First-principles data

Within r2SCAN, RhCrNb<sub>2</sub> [P4/mmm, no. 123] is found to have a field gradient Vzz (Nb) of 0.01 ×10²¹ V/m², a field gradient Vzz (Cr) of 2.42 ×10²¹ V/m², a field gradient's asymmetry (Cr) of 0.00, a quadrupole coupling size (Cr) of 8.78 MHz, a highest NQR line (Cr) of 4.39 MHz and a field gradient Vzz (Rh) of -6.67 ×10²¹ V/m².